DFT results

According to r²SCAN+U+rVV10, FeBr$_3$ in R$\bar{3}$ (temperature: 600 K) has a median phonon group velocity (heat-carrying modes, κ$_{max}$ direction) of 1.4 km/s and a median lifetime of phonons carrying heat along the best-conducting direction of 4.4 ps. According to r²SCAN+rVV10, CrCu$_2$S$_4$ in I$\bar{4}$2m (temperature: 600 K) has a median phonon group velocity (heat-carrying modes, κ$_{max}$ direction) of 2.4 km/s and a median lifetime of phonons carrying heat along the best-conducting direction of 5.6 ps. At the r²SCAN+rVV10 level, GeP in R3m (at 300 K) shows a median velocity of phonons carrying heat along the worst-conducting direction of 1.4 km/s and a median lifetime of phonons carrying heat along the worst-conducting direction of 160 ps. According to r²SCAN+U, BaMn2O4 in P21/m (at 600 K) has a median velocity of phonons carrying heat along the worst-conducting direction of 2.3 km/s and a median lifetime of phonons carrying heat along the worst-conducting direction of 5.5 ps. At the r2SCAN level, CrBON in Pmc2$_1$ (temperature: 600 K) shows a median phonon group velocity (heat-carrying modes, κ$_{max}$ direction) of 3.7 km/s and a median lifetime of phonons carrying heat along the best-conducting direction of 1.8 ps. At the r²SCAN+U level, MnZnGeO$_4$ in Pnma (temperature: 300 K) shows a median phonon group velocity (heat-carrying modes, κ$_{max}$ direction) of 2.4 km/s and a median lifetime of phonons carrying heat along the best-conducting direction of 7.5 ps. According to r²SCAN+rVV10, TiP$_2$Se$_6$ in R3 (temperature: 300 K) has a median velocity of phonons carrying heat along the worst-conducting direction of 1.3 km/s and a median lifetime of phonons carrying heat along the worst-conducting direction of 44 ps. At the r²SCAN+rVV10 level, RbSc5Te8 in C2/m (at 300 K) shows a median velocity of phonons carrying heat along the worst-conducting direction of 0.92 km/s and a median lifetime of phonons carrying heat along the worst-conducting direction of 11 ps.